Computed values

formula & functional & remark & result \\
\hline
crystalline Nb$_{3}$TiN$_{4}$ deposited on HfSiO$_{4}$, interfacial oxygen 2 nm⁻² & r2SCAN & a learned potential made the glass & separated-electrode WF 4.856 eV; work per unit area to separate the interface without relaxation 2.354 J m-2 \\
R-3m SrCN2(01-12) on P-3m1 CaMg2As2(0001) & r2SCAN+rVV10 & - & work of separation 0.83 J m-2; shortest interfacial contact distance 2.14 angstrom; interfacial dipole -1.58 eV \\